Calculated properties

Q: What does ωB97M-V/SMD//B3LYP-D4 with no outer waters give for the aqueous [Ru(CN)(H₂O)₅]²⁺ ion (octahedral, doublet, ligand bound by 1 C; ligand, in any protonation state: cyanide)?
A: The Wiberg bond order from Ru to the ligand's C is 0.76, the lowest Wiberg bond order from Ru to water is 0.19 and the highest Wiberg bond order from Ru to water is 0.41.